compound & system & theory & remark & shortest Zr(adsorbate)-Sr(surface) bond length [Å] & shortest Cl(adsorbate)-Ti(surface) bond length [Å] & shortest Zr(adsorbate)-O(surface) bond length [Å] & largest-magnitude change in Zr-Cl bond length on adsorption (signed) [Å] \\
\hline
ZrCl$_4$ on the clean TiO$_2$-terminated tetragonal SrTiO$_3$(001) surface & intact molecule, surface coverage 0.83 nm^-2 & r2SCAN+rVV10 & the real surface's reconstruction is left out & 3.18 & 2.39 & 2.12 & 0.409 \\